## a free-standing (11-20) film of 2 cation layers cut from α (corundum, R-3c) Ga2O3, indexed on a 5.0 × 5.0 × 13.4 Å cell, bare
r2SCAN+rVV10 results
remark: not checked against measurements; it may have no barrier to the lower form; only metastable
surface stress σ$_{s}$ parallel to the 5.33 Å side of the cell (+ tensile, − compressive): 0.59 N/m
surface stress component perpendicular to the 5.33 Å axis (positive in tension): 2.57 N/m
absolute in-plane shear surface stress parallel to the 5.33 Å cell edge: 1.46 N/m